DFT results

NbW₂Ir₃ (P4/mmm, #123) by PBEsol => resistivity ρ at 300 K 9.7 uOhm cm
pyrochlore Y2Hf2O7 (Fd-3m) by r2SCAN => mean atomic volume 13.0 Å³/atom
Ta2WRu (Fm-3m) by LDA => ΔHf -0.28 eV per atom
Be₂Cd₂HgS₅ (R3m, #160) by PBEsol => ΔHf -0.60 eV per atom
Si₇C (Pm, #6) by PBEsol => mean atomic volume 17.2 Å³/atom
beryllium telluride (P4₂/mnm, #136) by BEEF-vdW => mean atomic volume 24.1 Å³/atom
SnWMoTe₆ (Cm, #8) by r2SCAN+rVV10 => mean density of states in a window of roughly ±0.2 eV centred on EF 0.323 states/eV per atom
copper scandium oxide (C2/m, #12) by HSE06 => calculated electronic band gap 3.63 eV; vs observed: CuScO2 (phase not stated): optical gap 3.3 eV